Computed values

1. monoclinic ordered SrPb2Te1.5Se1.5 (C2/m): mBEEF (remark: doubtful: it includes the strain energy of another functional's geometry) excess enthalpy over a mechanical mixture of Immm SrPb2Te3 and Immm SrPb2Se3 16.25 meV/atom